formula  case  theory  remark  surface formation energy (mean of both faces, relative to the crystal and free NH3 and H2O at 0 K) [J m⁻²]  total energy referenced to the monoclinic (P21/c) bulk crystal and isolated NH₃ and H₂O at T = 0 K [meV per cation]
T-phase (P42/nmc) HfO₂ (110) film with 6 layers of metal ions and vacuum on both sides  top and bottom surfaces each with 2 O swapped for as many NH per 26 Å², Miller indices of the 3.6 × 3.6 × 5.2 Å cell  HSE06 on r²SCAN+rVV10 geometries  not checked against measurements; it may have no barrier to the lower form; only metastable  3.02  972.2